DFT results

- monoclinic ordered Hf₀.₅Zr₀.₅O₂ in Pc, No. 7, La substituting for Hf (La_Hf), an ordered alloy, in its lowest form at each charge: r2SCAN (remark: not checked against measurements) relaxation volume for q = -1, EF at the VBM 14.8 Å^3, relaxation volume at charge -1, Fermi level at the bottom of the conduction band 12.8 Å^3, strain derivative of the defect formation energy, dE_f/dε, for biaxial tension in the (001) plane, q = -1, EF at the VBM -263 meV/%, formation energy change per unit tensile strain under [100] uniaxial stress, q = -1, EF at the valence band maximum -56 meV/%
- 3C-SiC, defect pair of B substituting for C and H in an interstitial position (B_C–Hᵢ), in its lowest form at each charge: DD-r2SCAN (remark: not checked against measurements) relaxation volume ΔV_rel of the 0 charge state 6.3 Å^3, minimum dE_f/dε over defect orientations for biaxial tensile strain in the (001) plane, charge state 0 -173 meV/%, maximum dE_f/dε over defect orientations for biaxial tensile strain in the (001) plane, charge state 0 -101 meV/%, minimum ∂E_form/∂ε over orientations, uniaxial tension along [110] with lateral relaxation, charge state 0 -103 meV/%, maximum ∂E_form/∂ε over orientations, uniaxial tension along [110] with lateral relaxation, charge state 0 -53 meV/%
- cubic Nb in Im3̄m, No. 229, vacancy-mediated Nb self-diffusion, self-diffusion: r2SCAN relaxation volume Ω_rel of the lowest-energy state -7.8 Å^3, relaxation volume ΔV_rel at the transition state -7.9 Å^3
- tetragonal Ta₂Si in I4/mcm, No. 140, Ta monovacancy (V_Ta): r2SCAN defect relaxation volume (96-site supercell) -4.5 Å^3
- MgO in Fm-3m, Li on Mg's site, in its lowest form at each charge: HSE06 (remark: not checked against measurements) relaxation volume for q = +1, EF at the VBM 1.6 Å^3, relaxation volume at charge +1, Fermi level at the bottom of the conduction band 11.9 Å^3
- zinc-blende GaAs in F4̄3m, No. 216, F in an interstitial position (Fᵢ), in the lowest form on its migration path: r2SCAN (remark: this method missed its lab check) relaxation volume for q = -1, EF at the VBM 5.3 Å^3, relaxation volume at charge -1, Fermi level at the bottom of the conduction band -12.5 Å^3
- monoclinic ZrO2 in P21/c, C on O's site next to N on O's site, in its lowest form at each charge: DD-r2SCAN (remark: not checked against measurements) relaxation volume for q = +1, EF at the VBM 2.1 Å^3, relaxation volume at charge +1, Fermi level at the bottom of the conduction band 2.4 Å^3, strain derivative of the defect formation energy, dE_f/dε, for biaxial tension in the (001) plane, q = +1, EF at the VBM 50 meV/%, formation energy change per unit tensile strain under [100] uniaxial stress, q = +1, EF at the valence band maximum -13 meV/%
- beta-Ga₂O₃, S substituting for O (S_O), in its lowest form at each charge: r2SCAN (remark: not checked against measurements) relaxation volume ΔV_rel of the 0 charge state 11.3 Å^3, dE_f/dε for biaxial strain in the (001) plane, tension positive, q = 0 -117 meV/%, formation energy change per unit tensile strain under [100] uniaxial stress, defect charge 0 -6 meV/%